formula; space group; system; method; remark; result
monoclinic In2GaAlP4; No. 8; (001) plane strained biaxially by -2%; HSEsol; -; theoretical minimum direct band gap 1.974 eV
trigonal MgGeN2; No. 156; -; LAK; doubtful; direction-averaged hole mass mh (harmonic mean) 0.737 m_0
tetragonal BaAl2ZrO6; No. 123; -; MACE-MPA-0 (machine-learned potential); -; "elastic constant C44 125.8 GPa; Poisson's ratio νH in the Hill approximation 0.241; longitudinal sound velocity vl (polycrystalline) 7.459 km s⁻¹; transverse wave speed cT in a polycrystalline solid 4.356 km s⁻¹; θD from the mean sound velocity 649.1 K"
Au2In2Bi; P3m1; -; DFT-PBE; -; average volume per atom 25.7 Å^3/atom